We ran r2SCAN on Ba₂PdO₄ in I4/mmm, no. 139 and found that its average volume per atom is 15.6 A^3/atom. When PbGa₂Te₄ in Cccm, no. 66 is calculated with r²SCAN+rVV10, the E_f is -0.40 eV/atom. When YNi₄P₂ in P4₂/mnm, no. 136 is calculated with RPBE (remark: −0.09 eV on another face), the N adsorption energy (RPBE) is 0.31 eV. When the (10-1) surface of HfNb2C3 in C2/m is calculated with r2SCAN, the WF is 3.43 eV.